Simulation summary

At the HSE06 level, a neutral lanthanum-on-nickel antisite (6-fold site) in hexagonal LaZrNi₈B₂ (lanthanum zirconium nickel boride) (P6/mmm) (relative to the pure elements, supercell of 36 atoms) (remark: doubtful: it includes the strain energy of another functional's geometry) shows a defect formation enthalpy ΔHf of 1.09 eV.

At the HSE06 level, a neutral magnesium vacancy in monoclinic BrCl₂LiMg (P2₁/m) (relative to the pure elements, supercell of 30 atoms) (remark: doubtful: it includes the strain energy of another functional's geometry) shows a defect formation enthalpy ΔHf of 7.23 eV.

At the r²SCAN level, a neutral calcium vacancy in orthorhombic CaLaGaSi (calcium lanthanum gallium silicide) (Amm2) (relative to the pure elements, supercell of 28 atoms) shows a defect formation enthalpy ΔHf of 2.56 eV.

According to r2SCAN+SOC, a neutral tungsten vacancy (site 2 of 2) in trigonal NbS₃Se₃W₂ (P3m1) (relative to the pure elements, supercell of 36 atoms) (remark: doubtful: it includes the strain energy of another functional's geometry) has a defect formation enthalpy ΔHf of 5.06 eV.

At the r²SCAN level, a neutral chromium vacancy in tetragonal intermetallic CrPt₂Al (P4/mmm) (relative to the pure elements, supercell of 32 atoms) shows a defect formation enthalpy ΔHf of 1.01 eV.

At the r2SCAN+rVV10 level, a neutral Al-on-Sc antisite in ScCoAl5 (P4/mmm) (28-atom cell, from the pure elements) shows a defect formation enthalpy ΔHf of 3.11 eV.

According to PBEsol, a neutral Hf vacancy (next to 2 C and 2 N) in Hf8C2N3 (C2/m) (26-atom cell, from the pure elements) has a defect formation enthalpy ΔHf of 5.00 eV.

According to LDA, a neutral antimony vacancy (site 3 of 4) in triclinic Zr₃Pd₄Sb₄ (zirconium palladium antimonide) (P1) (relative to the pure elements, supercell of 33 atoms) (remark: doubtful: it includes the strain energy of another functional's geometry) has a defect formation enthalpy ΔHf of 3.51 eV.